underdense amorphous InGaZnO4 of density 5.53 g/cm³, O atom (bonded to 3 Ga; 3.06 Å from the defect) at an O vacancy (charge 0; the missing O was bonded to 1 In, 1 Ga and 2 Zn; nearest metals In at 1.9 Å, Zn at 2.0 Å, Zn at 2.2 Å, Ga at 2.3 Å and Zn at 3.6 Å) by LAK on r²SCAN geometries (remark: such values missed their lab check; a learned potential made the glass) → ¹⁷O quadrupole coupling C_Q (eQV_zz/h) 5.01 MHz
α-quartz SiO2(0001) with 9.7 F per nm², band of the Si-F stretch of F bonded to Si (the higher in wavenumber of 2 such; one mode per cell), 1.4 nm² cell by rev-vdW-DF2 (remark: such values missed their lab check in r2SCAN+rVV10) → harmonic vibrational frequency 964 cm⁻¹
gas-phase dissociative electron attachment e⁻ + RhMe → Rh + CH3⁻ by PBE0-D3(BJ)//ωB97X-D3(BJ) (remark: not checked against measurements; a ground state's spin is unsure; an atom's spin-orbit lowering may be too small) → minimum energy thermochemically required for the reaction at 0 K 2.40 eV
fluorinated (-111) facet of m-ZrO2 carrying 18.0 F per square nanometre, ligand transfer F* + Hacac → acac* + HF, which hands acac to a top Zr atom (originally bonded to 5 F and 3 O), 1.33 nm² cell by transition-state theory on RPBE//r²SCAN+rVV10 (remark: r2SCAN+rVV10 missed its lab check on barriers; the barrier may be largely the molecule's release from another site; the products lie above the transition state; the starting site has a lower form; the surface is metastable, as it has a lower form) → log10 of the rate per empty site in s⁻¹ for gas-phase reactant at 1 Torr crossing the barrier at 150 °C -22.0, log10 of the rate per empty site in s⁻¹ for gas-phase reactant at 1 Torr crossing the barrier at 250 °C -18.0, log10 of the rate per empty site in s⁻¹ for gas-phase reactant at 1 Torr crossing the barrier at 350 °C -15.2
amorphous hydrogenated silicon carbide (a-SiC:H) containing 42 at.% hydrogen (Si40C44H60 model), reaction Si-Si + H2O → Si-OH + H-Si of one molecule with one Si-Si bond, at one 2.4 Å bond picked for a low transition state, with the attacked Si bonded to 3 C and 1 Si, and the leaving Si to 3 C and 1 Si at angles of 96°, 101° and 118° to the bond by rev-vdW-DF2 on r²SCAN+rVV10 geometries (remark: barely checked against measurements; the glass is a bond-switching model; other bonds change too; probably about 0.2 eV too low, to judge by coupled cluster on molecules) → ΔE‡ (relative to the separated gas molecule and glass) 1.30 eV, ΔE‡ relative to the molecule's lowest minimum beside the bond 1.69 eV
gas-phase dissociative ionization e⁻ + MgCl(NHtBu) → Mg(NHtBu)⁺ (rearranged) + Cl + 2 e⁻ by B2GP-PLYP-D3(BJ)//ωB97X-D3(BJ) (remark: not checked against measurements) → minimum energy thermochemically required for the reaction at 0 K 11.44 eV
clean Ru(0001) surface, tricarbonyl(trimethylenemethane)ruthenium adsorbed on a full inhibitor layer of pyridine (bound by pyridine → pyridine*; 2.5 per nm²), less one molecule per cell,, 1.57 nm² cell by transition-state theory on optB88-vdW//r²SCAN+rVV10 (remark: not checked against measurements; with estimated vibrations) → Arrhenius activation energy E_a,des for desorption of the intact molecule, T = 250 °C 2.31 eV, log10 k_des (k_des in s⁻¹) for desorption of the intact molecule at 150 °C -9.3, log10 k_des (k_des in s⁻¹) for desorption of the intact molecule at 250 °C -4.0, log10 k_des (k_des in s⁻¹) for desorption of the intact molecule at 350 °C -0.5
β-ZrF4(100) + 1 ZrF4 unit, added Zr atom (originally bonded to 6 F) carrying 2 CH3 (the surface has 2 F fewer), 1.54 nm² cell by r²SCAN+rVV10 → Bader charge q of the zirconium atom 2.52 e, net Bader charge of all ligands -0.90 e, Δz(Zr), outward positive -0.28 Å, shortest bond distance from the Zr atom to the surface 2.14 Å, number of bonds anchoring the zirconium atom to the surface that remain 5
R-type WSe2 homobilayer switching from AbA BcB to AbA CaC stacking by interlayer sliding, under a vertical pressure of 4 GPa, sites lettered from the bottom, anions in capitals by r²SCAN+rVV10 (remark: this method missed its lab check) → Frenkel–Kontorova width of a shear-type domain wall 2.75 nm
Si, C–Pt defect pair (C_i–Pt_Si), charge -1, spin 1/2, about Cs symmetry, nucleus: Si with 1 C at 1.87 Å, 3 Si at 2.30 to 2.51 Å and 1 Pt at 2.40 Å, 1.87 Å from the atom with the most spin, mean of 2 alike by r²SCAN on HSE06 geometries (remark: the isotropic part lacks core polarization) → ²⁹Si isotropic hyperfine coupling constant 24.7 MHz, ²⁹Si dipolar hyperfine coupling T (A∥ = a_iso + 2T) -0.91 MHz
gaseous GaClI2, name: chlorodiiodogallium by ωB97M-V//ωB97X-D3(BJ) → I 5p character of the orbital vacated on vertical ionization 98 %, root-mean-square orbital radius r_rms of the electron removed by vertical ionization 2.1 Å
Al(CH3) on W(110), 1.14 nm² cell by rev-vdW-DF2 → Φ(θ = 8.8 nm⁻²) 4.82 eV, Δq_Bader per adsorbate (mean, negative for electron gain) at 8.8 nm⁻² 0.69 e, Φ(θ = 10.5 nm⁻²) 4.83 eV, Δq_Bader per adsorbate (mean, negative for electron gain) at 10.5 nm⁻² 0.68 e